We ran r²SCAN on Y2Mn3RuSi4 in C222 and found that its average bond length from Ru to its 4 closest atoms is 2.407 Å.